Simulation summary

We ran r²SCAN on HSE06 geometries on substitutional In in diamond (carbon) (charge +1, spin 1, about C3v symmetry, nucleus: C with 4 C at 1.50 to 1.57 Å, 1.5 Å from the atom with the most spin, mean of 6 alike) (remark: in a test radical the isotropic part was over 25% off the all-electron value) and found that its A_iso(¹³C) is -5.18 MHz and its dipolar ¹³C hyperfine coupling constant T (A∥ = a_iso + 2T) is 1.55 MHz.

When a Pd substitutional on Si in 4H-silicon carbide (4H polytype, charge 0, spin 1, on the hexagonal site of Si, about Cs symmetry, nucleus: C with 4 Si at 1.88 to 1.89 Å, 4.75 Å from the atom with the most spin, mean of 6 alike) is calculated with DFT-HSE06 (remark: the ground state is unsure), the A_iso(¹³C) is 5.38 MHz, the dipolar ¹³C hyperfine coupling constant T (A∥ = a_iso + 2T) is 1.00 MHz, the local spin population from Voronoi analysis is 0.018 electrons, the s-projected spin magnetization within the atom's PAW sphere is 0.002 electrons and the p contribution to the site's PAW-sphere spin magnetisation is 0.009 electrons.

When a C substitutional on Al neighboring a Zr substitutional on Al in alpha-aluminum oxide (#167) (charge +1, spin 1/2, about C3 symmetry, nucleus: C with 3 O at 1.39 Å, part of the defect and with the most spin) is calculated with PBEsol on HSE06 geometries (remark: this charge is never the stable one), the A_iso(¹³C) is 441 MHz, the dipolar ¹³C hyperfine coupling constant T (A∥ = a_iso + 2T) is 68.4 MHz and the local spin population from Voronoi analysis is 0.618 electrons.